Compound  Symmetry  Case  Functional  Result
MgZnPI  P3m1  +1.6% biaxial strain in the (0001) plane  HSE06  calculated energy gap 1.7 eV
KMn7O12  Im-3  -  PBE+U  a-axis lattice constant 7.482 Å